First-principles data

Calculations on MgPbI4 (R-3m) with DFT (r2SCAN) yield a conduction-band effective mass of 0.74 m₀.
Calculations on ZrHfSnSrO6 (R3m) with DFT (PBE) (remark: doubtful) yield a conduction-band effective mass of 0.93 m₀.
Calculations on BiLiO2 (P63/mmc) with DFT (PBE) yield a conduction-band effective mass of 0.41 m₀.
With DFT (r2SCAN), we obtain for Al2Ga2CdMgO8 (Imm2) (-1% uniaxial deformation along [100]) a conduction-band effective mass of 0.31 m₀.
With DFT (PBEsol), we obtain for Mg5STe4 (R3m) a conduction-band effective mass of 0.22 m₀.
With DFT (PBEsol), we obtain for PdRb2C2 (P-3m1) a conduction-band effective mass of 0.42 m₀.
Calculations on a two-dimensional structure of MoCrO6 with DFT (LDA) yield a conduction-band effective mass of 0.88 m₀.
With DFT (PBEsol), we obtain for NbTaAg2O6 (R3) a conduction-band effective mass of 0.60 m₀.
Calculations on TiSiC2 (P63mc) (+3% biaxial strain parallel to (0001)) with mBJ yield a conduction-band effective mass of 0.48 m₀.
Calculations on a two-dimensional structure of Pb2SSe (isotropic in-plane strain of +0.5%) with LDA (VWN) (remark: doubtful) yield a conduction-band effective mass of 0.13 m₀.
Calculations on LaCuSTe (P21/c) (+1.5% biaxial strain in the (010) plane) with DFT (PBEsol) yield a conduction-band effective mass of 0.27 m₀.
Calculations on H2SnMoO6 (R-3) with DFT (PBE) yield a conduction-band effective mass of 0.98 m₀.
With DFT (PBE), we obtain for BaCaMg4Bi4 (P2/m) a conduction-band effective mass of 0.05 m₀.
Calculations on K2ClBr (C2/m) with WC yield a conduction-band effective mass of 0.40 m₀.
With DFT (PBEsol), we obtain for TiCrLiO4 (Imma) (remark: doubtful) a conduction-band effective mass of 2.23 m₀.
Calculations on SnSrBr4 (P4/nmm) (under 1 GPa pressure) with r2SCAN+rVV10 yield a conduction-band effective mass of 0.53 m₀.